Simulation summary

B3LYP-D4/C-PCM gives the aqueous cleavage of the Si-O bond of Si(CH3)(OH)2-OH (a cluster model of a low-k organosilicate) by H3PO4 (3 further explicit waters, etchant at 1 mol/L, associative path) (remark: this method missed its lab check) an increase in Gibbs energy at 25 °C across the pair of points setting the barrier in ωB97M-V of 76.5 kJ mol⁻¹.
B3LYP-D4/C-PCM gives HF-induced splitting of GaCl2(H2O)-SbH2 (GaSb model cluster) at its Ga–Sb bond under aqueous conditions (3 further explicit waters, etchant at 1 mol/L, a path on which the metal first binds the new group) (remark: this method missed its lab check; the metal has fewer neighbors than in many solids, so may react far more easily than its film; the metal may hold too few waters; ωB97M-V's barriers on metals are below measured ones) an increase in Gibbs energy at 25 °C across the pair of points setting the barrier in ωB97M-V of 70.5 kJ mol⁻¹.
B3LYP-D4/C-PCM predicts that the Al(OH)2(H2O)-SbH2 + Br2 reaction in water (Al–Sb bond oxidation, cluster model of AlSb) (3 further explicit waters, etchant at 1 mol/L, one-step oxidation) (remark: this method missed its lab check; the metal has fewer neighbors than in many solids, so may react far more easily than its film; the metal may hold too few waters; ωB97M-V's barriers on metals are below measured ones) has an increase in Gibbs energy at 25 °C across the pair of points setting the barrier in ωB97M-V of 37.7 kJ mol⁻¹.
B3LYP-D4/C-PCM predicts that the aqueous cleavage of the Sn-O bond of Sn(OH)3-OSn(OH)3 (a cluster model of SnO2) by acid hydrolysis with H3O⁺ (3 further explicit waters, etchant at 1 mol/L, hydrolysis) (remark: this method missed its lab check; the metal has fewer neighbors than in many solids, so may react far more easily than its film; the metal may hold too few waters; ωB97M-V's barriers on metals are below measured ones; forms with a further bridge, which can be much lower, were left out) has an increase in Gibbs energy at 25 °C across the pair of points setting the barrier in ωB97M-V of 47.5 kJ mol⁻¹.